Compound; System; Theory; Remark; Fermi-referenced Ir 4f7/2 XPS binding energy calibrated to a single measured peak [eV]; Ir 4f7/2 CLS relative to the substrate component [eV]; Initial-state contribution to the Ir 4f7/2 core-level shift relative to the substrate peak [eV]; Final-state relaxation term in BE(Ir 4f7/2) − BE(substrate Ir 4f7/2) [eV]
bare Ir(111); "surface Ir atom (bonded to 9 Ir, and to Sn of the adsorbate; 0.1 Å above the adsorbate-free surface's top heavy atom) beside reacted Sn(NMe2)4 (split into C6H18N3Sn (on Ir) and C2H6N (on Ir)), coverage 0.98 per nm²"; r2SCAN ΔSCF on r2SCAN+rVV10 geometries; "its lab check passed, but had no case like this; other products may be lower"; 60.53; -0.28; -0.41; 0.13